DFT results

When the etch step (*Ge)(*GeH)(*Si)Si(OH) + H2O(g) + H2O(g) → (*Ge)(*Si)Si(OH)2 + *GeH2 + H2O(g) (H2O breaking the Si-Ge dimer bond, with a second H2O as the proton's relay) on OH/H-terminated Si₀.₅Ge₀.₅(100) (OH on Si and H on Ge in each dimer, alternating sides of the row) (reactant geometry at Si: r(Si–O) = 1.66, r(Si–Si) = 2.36, r(Si–Ge) = 2.40 and 2.46 Å, scissile bond 2.46 Å, A_cell = 1.22 nm²) is calculated with r2SCAN+rVV10 (remark: this method missed its lab check on barriers; a higher saddle may lie on the way; one random arrangement of the alloy), the energy barrier from the adsorbed reactants to the transition state is 1.04 eV, the TS energy relative to isolated reactants is -0.26 eV and the E_a,rev (from adsorbed products) is 1.48 eV.
We ran RPBE//r2SCAN+rVV10 on the reaction AsH2C(CH3)3(g) → AsHC(CH3)3* + H* (dissociative adsorption) at the two atoms of the upper terrace's last dimer (bare Si and bare Si) on otherwise hydrogen-covered silicon (001)-(2×1) surface with SB steps in the rebonded configuration (surface cell area 4.73 nm²) (remark: r2SCAN+rVV10 missed its lab check on barriers) and found that its activation barrier from the adsorbed state is 0.37 eV, its E_TS relative to separated reactants is -0.02 eV and its activation energy of the reverse reaction is 1.63 eV.
We ran optB88-vdW//r2SCAN+rVV10 on the reaction C2H3O2* + NH3 → AcOH + NH2* at a full inhibitor layer of acetic acid (bound by AcOH + OH* → C2H3O2* + H2O; 0.7 per nm²) on methylated amorphous SiO2 (a model of SiOCH), with 2.8 Si-CH3 and 1.4 OH per nm² (1.45 nm² cell) (remark: r2SCAN+rVV10 missed its lab check on layers' densities and losses; one patch of a glass that a learned potential made; the slab may have a lower form) and found that its E_a from the adsorbed state is 0.65 eV, its E_TS relative to the separated reactants is 0.26 eV, its energy change of reaction from isolated reactants to adsorbed products is -0.18 eV, its ΔE_rxn (separated reactants → separated products) is 0.44 eV and its gaseous product desorption energy is 0.63 eV.
We ran ωB97M-V//r2SCAN+rVV10 on the etch step (*N)2(*NH)Si(NH2) + HF(g) → (*N)2SiF(NH2)···*NH2 (HF adding across the Si-N back bond (to *NH), with a neighbouring group of the surface as the proton's relay) on (0001) surface of β-Si₃N₄ with 6.0 NH₂ nm⁻² and 6.0 NH nm⁻² (surface unit cell of 1.50 nm²) (remark: r2SCAN+rVV10 missed its lab check on barriers) and found that its intrinsic activation energy (relative to the adsorbed reactant) is 1.29 eV, its transition state energy with respect to the separated reactants is 0.62 eV and its activation energy of the reverse reaction is 0.27 eV.